First-principles data

tetragonal MgZrAg in P4/nmm by r²SCAN => lattice parameter a 3.327 Å, cell parameter along the c axis 11.05 Å, D_calc 6.064 g cm⁻³, avg. NN distance r_NN 2.891 Å
monoclinic CH7N7O4 in Pc by HSE06+D3 => calculated band gap 3.82 eV
AlGaSnBi2 in P4/nmm by GGA-PBEsol => heat of formation 0.13 eV/atom
cubic Cr3Ge in Fm-3m, +1% biaxial strain in the (111) plane by r²SCAN => average in-plane normal stress (+ tensile, − compressive) 2.309 GPa
Cr3CoAl4 in P4/mmm by PET-OMat-S (machine-learned potential) => minimum optical phonon frequency ω_min at the Γ point (imaginary modes negative) 125.6 cm⁻¹
monoclinic AgHg2GaSe3S in Cm by GW (G0W0 from HSE06) => calculated E_g^dir 0.714 eV
Zr4CoNi in I422 by HSE => heat of formation -0.15 eV/atom
monoclinic ordered WS1.5Se0.5 in Cm, +1.2% biaxial strain in the (100) plane by rev-vdW-DF2 => volume 19.0 Å³ per atom
ZrCoSi in Pnma, +2.4% biaxial strain in the (010) plane by r²SCAN => distance from Si to its farthest first-shell neighbor 2.809 Å, (010) out-of-plane strain -1.935 %
monoclinic Ir6Pt in C2/m by optB86b-vdW => density of states within about 0.2 eV of the Fermi energy 0.984 states/eV per atom
trigonal MnWS2Se2 in P-3m1 by HSE => net magnetic moment μ 0.53 Bohr magnetons per atom
orthorhombic ordered Sr0.5Ca0.5Y2O4 in Amm2 by GGA-PBEsol (remark: doubtful) => hole conductivity effective mass (directional harmonic mean) 1.353 mₑ